Simulation summary

According to r2SCAN+SOC, Pt₂Ag (P2₁/m) (remark: doubtful: it includes the strain energy of another functional's geometry) has a formation energy of 0.00 eV per atom.
According to HSE06, Ca₂Rh (I4/mcm) (remark: doubtful: it includes the strain energy of another functional's geometry) has a formation energy of -0.38 eV per atom.
According to optPBE-vdW, IrIn₃ (Cmcm) (remark: doubtful: it includes the strain energy of another functional's geometry) has a formation energy of -0.11 eV per atom.
According to PET-OMat-S (machine-learned potential), VPt₂Pd₆ (Fmmm) has a formation energy of -0.23 eV per atom.
At the PBEsol level, ordered WSi₁.₅Ge₀.₅ (Amm2) shows a formation energy of -0.06 eV per atom.
According to PET-OMat-S (machine-learned potential), ordered CoSi₁.₅Ge₀.₅ (Pn3̄m) has a formation energy of -0.34 eV per atom.
According to r2SCAN+rVV10, NbMoSe4 (Pmma) has a formation energy of -0.86 eV per atom.
According to vdW-DF-cx, Cr3Si-type Ta₃Pt has a formation energy of -0.42 eV per atom.
At the r2SCAN+SOC level, RbAlSbH (R3m) (remark: doubtful: it includes the strain energy of another functional's geometry) shows a formation energy of -0.46 eV per atom.
According to LDA, a two-dimensional crystal of Nb₂W₂O₁₁ (R3̄m) (1L) (remark: doubtful: it includes the strain energy of another functional's geometry) has a formation energy of -2.49 eV per atom.
At the AM05 level, Zn₃TlInSe₆ (R3) (remark: doubtful: it includes the strain energy of another functional's geometry) shows a formation energy of -0.50 eV per atom.
According to PBEsol, Zr4Te3Se (Pm) has a formation energy of -1.04 eV per atom.
According to BEEF-vdW, Cd₂GeSiP₄ (I4̄) has a formation energy of -0.15 eV per atom.
At the MACE-MPA-0 (machine-learned potential) level, Ta₂Sn₃S₇Se₃ (Cm) (remark: doubtful: it includes the strain energy of another functional's geometry) shows a formation energy of -0.58 eV per atom.
According to r2SCAN, Y₂CuAl₃ (P3m1) has a formation energy of -0.49 eV per atom.
At the PBEsol level, BaMg₂Au (R3m) shows a formation energy of -0.38 eV per atom.
At the PBEsol level, HgZn2S3 (Pmm2) shows a formation energy of -0.60 eV per atom.
According to PET-OMat-S (machine-learned potential), Nb₂NiSi₂ (Immm) has a formation energy of -0.70 eV per atom.
At the vdW-DF level, MoCl4 (C2/m) shows a formation energy of -1.19 eV per atom. When MoCl4 (C2/m) is measured, the formation enthalpy is -504.2 kJ/mol (monoclinic, 298 K).
According to PBEsol, Y₄Au₃Zn (P4/mmm) has a formation energy of -0.75 eV per atom.
According to r2SCAN, InAl₄As₃Sb₂ (Cm) has a formation energy of -0.43 eV per atom.
According to r2SCAN, BaCaTe4 (P4/nbm) has a formation energy of -1.32 eV per atom.
According to BEEF-vdW, AgAu₃Cu₂Ga₄ (Amm2) (remark: doubtful: it includes the strain energy of another functional's geometry) has a formation energy of -0.03 eV per atom.
According to rev-vdW-DF2, WReS4 (Cm) has a formation energy of -0.68 eV per atom.